Computed values

r²SCAN predicts that monoclinic Na4Pu3MoN8 (space group Cm, No. 8) has a mean atomic volume of 14.0 Å^3/atom.
r²SCAN predicts that trigonal MnFe4Zn (space group P-3m1, No. 164) has a ΔEf of 0.05 eV per atom.
r2SCAN+SOC gives hexagonal Na2MnH9 (space group P-62m, No. 189) a hole-band spin splitting of 0.00 meV and a conduction-band spin splitting Δc of 0.00 meV.
r²SCAN predicts that tetragonal Y4Ru3Pd (space group P4/mmm, No. 123) has an Y 4d orbital occupancy per atom of 2.0, a DOS-weighted average of E − EF over occupied Y 4d states of -1.90 eV, a Ru 4d orbital occupancy per atom of 7.5, a DOS-weighted average of E − EF over occupied Ru 4d states of -1.48 eV, a Pd 4d orbital occupancy per atom of 9.3 and a DOS-weighted average of E − EF over occupied Pd 4d states of -3.25 eV.
r²SCAN gives tetragonal Fe2Pd3Ag (space group P4/mmm, No. 123) a shortest Fe–Pd distance of 2.63 Å and a nearest-neighbour spacing d(Ag–Ag) of 2.77 Å.
r2SCAN+U shifted to the HSE06 gap gives orthorhombic CeGd2TaO7 (space group Cmcm, No. 63) a long-wavelength index of refraction of 2.02, an ion-clamped dielectric constant of 4.07, a refractive index n (λ = 589 nm) of 2.05, a birefringence Δn at long wavelengths of 0.039, a Δn(589 nm) of 0.047 and an Abbe's number of 38.
HSE gives monoclinic SnMoF6 (space group C2/m, No. 12) a magnitude of the largest Mo magnetic moment within atomic spheres of 1.10 μB.
r²SCAN predicts that Cr4Ga2CN (space group P-3m1) has a Cr 3d PDOS at EF (states/eV/Cr atom) of 0.82, a Ga 4s PDOS at EF (states/eV/Ga atom) of 0.019, a Ga 4p PDOS at EF (states/eV/Ga atom) of 0.12, a C 2p PDOS at EF (states/eV/C atom) of 0.14 and a N 2p PDOS at EF (states/eV/N atom) of 0.096.